DFT results

Q: What does RPBE at r2SCAN's lattice give for the cadmium-sulfur pair (Cd(Ga)–S(N)) in wurtzite GaN in P63mc (charge state 0, Cs symmetry)?
A: The average distance between the defect S atom and 3 neighboring Ga atoms is 2.222 Å.